Calculated properties

CHGNet 0.3.0 (machine-learned potential) gives CaHfO3 [Pm-3m] (on the lattice of SrHfO3) (remark: without LO-TO splitting) a maximum zone-center phonon frequency (no LO-TO splitting) of 633 cm⁻¹.

SevenNet-l3i5 (machine-learned potential) gives Na3CaYSe4 [P-43m] an E_f of -1.28 eV per atom.

HSE06@PBE gives Cs4Au6S5 [P31m] (at 1 GPa) a calculated lowest direct bandgap of 3.138 eV.

MACE-MPA-0 (machine-learned potential) gives Li2CdSiSe4 [I-4] a lowest q = 0 optical phonon frequency ν_opt (minus sign if imaginary) of 58.58 cm⁻¹.

DFT (PBE) gives Ti2CN [P4/mmm] (+2% biaxial strain in the (001) plane) a density of states at the Fermi level of 0.344 states/eV per atom, a mean carrier speed at the Fermi energy of 5.699 10⁵ m/s, a strain energy per atom of 14.71 meV atom⁻¹ and a direction-averaged in-plane stress σip (positive for tension) of 11.04 GPa.

DFT (PBEsol) predicts that In2Ga2SbBi3 [Pm] has an E_f of 0.03 eV per atom.

MACE-MPA-0+D3(BJ) (machine-learned potential) gives TlCu7O4 [P2/m] an incompressibility of 72 GPa.

DFT (r2SCAN) gives A15 V3Si [Pm-3n] (on the lattice of V3Ge) (remark: without LO-TO splitting) a maximum zone-center phonon frequency (no LO-TO splitting) of 327 cm⁻¹.